Simulation summary

Within vdW-DF2, neutral O in an interstitial position in titanium platinum selenide (Ti<sub>3</sub>PtSe<sub>6</sub>) (space group R-3) (30-atom host supercell, chemical potentials taken from the elemental phases) (remark: doubtful: it includes the strain energy of another functional's geometry) is found to have a defect formation energy of -1.3 eV.